First-principles data

According to GGA-PBE, Sb2O3 (antimony(III) oxide) [I-43m, No. 217] has a net moment of 0.00 μB per atom.
At the r²SCAN level, GdPd7B2 [Fm-3m] (remark: the magnetic order is undecided) shows a net moment of 0.72 μB per atom.
According to r²SCAN, MnFe3CoIr3 [R-3m] has a net moment of 2.26 μB per atom.
According to HSE06, K3NaZrO4 [P-43m] has a net moment of 0.00 μB per atom.